{"compound": "wurtzite GaN", "space_group": "P63mc", "system": "Ca on Ga's site next to Sn on Ga's site, charge +1, spin 1/2, about C1 symmetry, nucleus: Ga with 4 N at 1.93 to 1.95 Å, 4.65 Å from the atom with the most spin", "method": "r2SCAN on HSE06 geometries", "remark": "the isotropic part lacks core polarization; in a test radical the isotropic part was over 25% off the all-electron value", "gallium-69 contact hyperfine constant [MHz]": -15.8, "b(⁶⁹Ga) (axial hf term, A∥ = a + 2b) [MHz]": 3.42}
{"compound": "zinc-blende gallium arsenide", "space_group": "F-43m", "system": "vacancy–boron defect pair (V(Ga)–B(Ga)), charge -1, spin 1, about Cs symmetry, nucleus: Ga with 4 As at 2.44 to 2.50 Å, 4.32 Å from the atom with the most spin, mean of 2 alike", "method": "hybrid DFT (HSE06)", "remark": "the isotropic part lacks core polarization", "gallium-69 contact hyperfine constant [MHz]": -19.6, "b(⁶⁹Ga) (axial hf term, A∥ = a + 2b) [MHz]": 1.23}
{"compound": "IGZO", "space_group": "P2/m", "system": "cobalt dopant on a gallium site, Ga and Zn ordered in rows, charge -1, spin 3/2, about Cs symmetry, nucleus: Ga with 5 O at 1.85 to 2.20 Å, 3.31 Å from the atom with the most spin, mean of 2 alike", "method": "r2SCAN on HSE06 geometries", "remark": "the isotropic part lacks core polarization; in a test radical the isotropic part was over 25% off the all-electron value", "gallium-69 contact hyperfine constant [MHz]": 9.18, "b(⁶⁹Ga) (axial hf term, A∥ = a + 2b) [MHz]": 0.57}
{"compound": "β-Ga2O3", "space_group": "C2/m", "system": "Mg on Ga's site next to interstitial Ga, charge +1, spin 1/2, on the Ga site with 6 O at a mean 2.00 Å, about C1 symmetry, nucleus: Ga with 4 O at 1.82 to 2.02 Å and 1 Ga at 2.48 Å, part of the defect, 2.48 Å from the atom with the most spin", "method": "r2SCAN on HSE06 geometries", "remark": "this charge is never the stable one; the isotropic part lacks core polarization; in a test radical the isotropic part was over 25% off the all-electron value", "gallium-69 contact hyperfine constant [MHz]": 736, "b(⁶⁹Ga) (axial hf term, A∥ = a + 2b) [MHz]": 43.6}
{"compound": "zinc-blende GaP", "space_group": "F-43m", "system": "Cr on Ga's site, charge -2, spin 5/2, about Td symmetry, nucleus: Ga with 4 P at 2.36 to 2.37 Å, 5.44 Å from the atom with the most spin, mean of 6 alike", "method": "DD-PBE0 on HSE06 geometries", "remark": "the isotropic part lacks core polarization", "gallium-69 contact hyperfine constant [MHz]": 1.26, "b(⁶⁹Ga) (axial hf term, A∥ = a + 2b) [MHz]": 0.09}